According to rev-vdW-DF2, ordered In0.25Ga0.75S in Cm has a V/N of 23.0 Å^3/atom.

At the r2SCAN level, BeHgZn2S4(11-20) surface in R3m (3.8 Å film) shows a computed Eg^dir of 2.816 eV.

At the HSE06 level, an As atom occupying a S lattice site (4-fold site) in a sheet of HRhS2 (1 in 16) (remark: doubtful) shows a work function φ of 5.94 eV.

At the LDA level, a B atom occupying an Al lattice site (site 1 of 2) in In5Al2Sb7 in Cm (1 in 6) (remark: doubtful: it includes the strain energy of another functional's geometry) shows a ΔE_sub of 2.44 eV.